ZrCd (P4/nmm): theory against experiment

Lattice constant a
- calculated, GGA-PBEsol: 3.104 Å
- calculated, GGA-PBE: 3.116 Å
- calculated, r²SCAN: 3.113 Å
- lab: 3.124 Å (B11)

Lattice constant c
- calculated, r²SCAN: 9.003 Å
- calculated, GGA-PBEsol: 8.769 Å
- calculated, GGA-PBE: 9.151 Å
- lab: 8.75 Å (B11)